Calculated properties

A neutral Ni vacancy in Sc4PdNi2Ag (R-3m) (32-atom cell) was studied in r2SCAN+rVV10, where its DOS within ~0.4 eV of EF equals 0.691 states/eV per atom.
Within DFT (r2SCAN), lautite (CuAsS) is found to have a DOS within ~0.4 eV of EF of 0.073 states/eV per atom.
Within DFT (r2SCAN), a neutral Ni vacancy defect (Vac_Ni) in Fe₂Ir₉Ni (#123) (periodic cell with 48 atoms) is found to have a DOS within ~0.4 eV of EF of 1.033 states/eV per atom, a spin polarization near EF of 13.95 %, a net μ_spin per cell of 31.26 μB and a maximum spin magnetic moment on a single atom of 3.225 μB.
Cl at the P position (Cl_P) in EuPdP (#194) (substituted fraction x = 1/8) was studied in DFT (r2SCAN), where its DOS within ~0.4 eV of EF equals 2.065 states/eV per atom, its spin polarization near EF equals 86.03 %, its net μ_spin per cell equals 53.7 μB and its maximum spin magnetic moment on a single atom equals 6.755 μB.
Within r2SCAN+rVV10, a neutral Sc vacancy defect (Vac_Sc) (next to 1 Co, 4 Pd, 6 Sc and 3 Zn) in Sc₄CoPd₂Zn (#166) (periodic cell with 32 atoms) is found to have a DOS within ~0.4 eV of EF of 0.558 states/eV per atom.
Ag at the Pd position (Ag_Pd) (next to 8 Pd and 4 Ta) in TaPd₇ (#12) (substituted fraction x = 1/28) was studied in DFT (r2SCAN), where its DOS within ~0.4 eV of EF equals 0.487 states/eV per atom.
Within DFT-LDA, Zr₅Ru₆Al (#71) is found to have a DOS within ~0.4 eV of EF of 0.310 states/eV per atom.
La3TiAl2O9 (Cmmm) was studied in MGGAC, where its DOS within ~0.4 eV of EF equals 0.162 states/eV per atom, its spin polarization near EF equals 66.98 % and its maximum spin magnetic moment on a single atom equals 0.711 μB.